Simulation summary

harmonic transition-state theory on rev-vdW-DF2 run on reaction Rh(acac)(cod)* → Rh(cyclo[CCH2CH2CHCHCH2CH2CH])(acac)* + H* on Rh(211) precovered with 7.9 NH per nm², 1.78 nm² cell, acac: acetylacetonate, cod: 1,5-cyclooctadiene (remark: this method missed its lab check on clean surfaces' barriers; the surface itself rearranges; the layer rearranges into a higher form than its reference, and a lower one may exist; may be too fast, as any rise to the separated fragments isn't counted) finished: log10 of the forward rate coefficient in s⁻¹ at 200 °C = 0.6, log10 of the forward rate coefficient in s⁻¹ at 300 °C = 2.7, log10 of the forward rate coefficient in s⁻¹ at 400 °C = 4.2
harmonic transition-state theory on optB88-vdW//rev-vdW-DF2 run on reaction SiH3CH3* → SiH2CH3* + H* on Si-terminated MnP-type RhSi(011) (axes b < a < c) precovered with 8.8 CH3 per nm², cell cross-section 1.58 nm^2 (remark: the same calculation in rev-vdW-DF2 missed its lab check on clean surfaces' barriers; the layer rearranges into a lower form than its reference; the layer has a lower arrangement that the search missed; the barrier may be too high, as the path starts above the reactants' lowest state; counts from the reactant's rearranged layer; the top may be too high, as its layer is in a higher form than the reactant's; the search may have missed a lower arrangement of the layer) finished: log10 of the forward rate coefficient in s⁻¹ at 200 °C = -4.5, log10 of the forward rate coefficient in s⁻¹ at 300 °C = -2.0, log10 of the forward rate coefficient in s⁻¹ at 400 °C = -0.3
harmonic transition-state theory on RPBE//rev-vdW-DF2 run on reaction Ni(cyclo[C(CHCH3)CHCHCHCH])(EtCp)* → Ni(EtCp)* + cyclo[C(CHCH3)CHCHCHCH]* on Al/Ni-terminated NiAl(110) (remark: an adsorbate's ring lies on the surface, and has nearly left its metal; no saddle, as the path falls straight to the products) finished: log10 of the forward rate coefficient in s⁻¹ at 200 °C = 11.7, log10 of the forward rate coefficient in s⁻¹ at 300 °C = 12.0, log10 of the forward rate coefficient in s⁻¹ at 400 °C = 12.2
harmonic transition-state theory on rev-vdW-DF2 run on reaction HCOOH* → HCO* + OH* on Ru(0001) precovered with 0.6 cymene per nm², 1.59 nm² cell, cymene: p-cymene (remark: this method missed its lab check on clean surfaces' barriers) finished: log10 of the forward rate coefficient in s⁻¹ at 200 °C = 9.5, log10 of the forward rate coefficient in s⁻¹ at 300 °C = 10.0, log10 of the forward rate coefficient in s⁻¹ at 400 °C = 10.3
harmonic transition-state theory on RPBE//rev-vdW-DF2 run on the reaction MoO2(acac)2* → MoO2(CH3C(O)CC(CH3)O)(acac)* + H* on Mo(110) precovered with 14.3 Al per nm², 1.75 nm² cell, acac: acetylacetonate (remark: the barrier may be too high, as the path starts above the reactants' lowest state; may be too fast, as any rise to the separated fragments isn't counted) finished: log10 of the forward rate coefficient in s⁻¹ at 200 °C = 5.3, log10 of the forward rate coefficient in s⁻¹ at 300 °C = 6.8, log10 of the forward rate coefficient in s⁻¹ at 400 °C = 7.8, log10 of the reaction probability per gas-surface collision at 300 °C = 0.0
harmonic transition-state theory on rev-vdW-DF2 run on reaction iPr-amd* → CH3CH(CH3)NC(CH3)N* + CH3CHCH3* on Al/Cu-terminated θ-CuAl2(101), iPr-amd: N,N'-diisopropylacetamidinate (remark: this method missed its lab check on barriers) finished: log10 of the forward rate coefficient in s⁻¹ at 200 °C = -2.8, log10 of the forward rate coefficient in s⁻¹ at 300 °C = 0.2, log10 of the forward rate coefficient in s⁻¹ at 400 °C = 2.2, log10 of the reverse rate coefficient in s⁻¹ per surface site at 300 °C, for unit coverages of the reacting species = -5.2
harmonic transition-state theory on r²SCAN+rVV10//rev-vdW-DF2 run on the reaction CH3CH* + O* → CH2CH* + OH* on Ir(100) (remark: the same calculation in rev-vdW-DF2 missed its lab check on barriers) finished: log10 k_fwd (s⁻¹ per site, unit coverages) at 200 °C = 4.0, log10 k_fwd (s⁻¹ per site, unit coverages) at 300 °C = 5.5, log10 k_fwd (s⁻¹ per site, unit coverages) at 400 °C = 6.6, log10 of the reverse rate coefficient in s⁻¹ per surface site at 300 °C, for unit coverages of the reacting species = -0.4
harmonic transition-state theory on rev-vdW-DF2 run on reaction AlH(Me-amd)* → Al(Me-amd)* + H* on Al-terminated Ni2Al3(10-11), Me-amd: N,N'-dimethylacetamidinate (remark: this method missed its lab check on barriers) finished: log10 of the forward rate coefficient in s⁻¹ at 200 °C = 2.5, log10 of the forward rate coefficient in s⁻¹ at 300 °C = 4.3, log10 of the forward rate coefficient in s⁻¹ at 400 °C = 5.6, log10 of the reverse rate coefficient in s⁻¹ per surface site at 300 °C, for unit coverages of the reacting species = 5.7
harmonic transition-state theory on RPBE//rev-vdW-DF2 run on splitting of Al(CH3)F2* into AlF2* + CH3* on the mixed aluminum/ruthenium-terminated RuAl(110) surface finished: log10 of the forward rate coefficient in s⁻¹ at 200 °C = 12.2, log10 of the forward rate coefficient in s⁻¹ at 300 °C = 12.3, log10 of the forward rate coefficient in s⁻¹ at 400 °C = 12.3, log10 of the reverse rate coefficient in s⁻¹ per surface site at 300 °C, for unit coverages of the reacting species = 11.9, log10 of the reaction probability per gas-surface collision at 300 °C = 0.0
harmonic transition-state theory on rev-vdW-DF2 run on Si2Cl6* → SiCl2SiCl3* + Cl* on a NiSi(111) slab (Ni/Si-terminated) with a preadsorbed EtCp coverage of 1.9 nm⁻², cell cross-section 1.54 nm^2 (remark: this method missed its lab check on clean surfaces' barriers; the barrier may be too low, as DFT didn't follow the whole path; may be too fast, as any rise to the separated fragments isn't counted) finished: log10 of the forward rate coefficient in s⁻¹ at 200 °C = 7.5, log10 of the forward rate coefficient in s⁻¹ at 300 °C = 8.5, log10 of the forward rate coefficient in s⁻¹ at 400 °C = 9.3, log10 of the reactive sticking probability at 300 °C, assuming no blocking by the layer = -3.5
harmonic transition-state theory on r²SCAN+rVV10//rev-vdW-DF2 run on HCO_ads → CH_ads + O_ads on silicon-terminated Mo5Si3(110) (remark: the same calculation in rev-vdW-DF2 missed its lab check on barriers) finished: log10 of the forward rate coefficient in s⁻¹ at 200 °C = 6.6, log10 of the forward rate coefficient in s⁻¹ at 300 °C = 7.8, log10 of the forward rate coefficient in s⁻¹ at 400 °C = 8.6, log10 of the reverse rate coefficient in s⁻¹ per surface site at 300 °C, for unit coverages of the reacting species = -6.3
harmonic transition-state theory on RPBE//rev-vdW-DF2 run on H transfer from adsorbed SiH3CH3 to the surface, leaving adsorbed SiH2CH3, on Si-terminated C54-TiSi2(111) already bearing 1.7 C6H6 per square nanometer, cell cross-section 1.82 nm^2 (remark: an adsorbed state may be short-lived; the reactant is unbound in this method, so this means little) finished: log10 of the forward rate coefficient in s⁻¹ at 200 °C = 10.7, log10 of the forward rate coefficient in s⁻¹ at 300 °C = 11.0, log10 of the forward rate coefficient in s⁻¹ at 400 °C = 11.2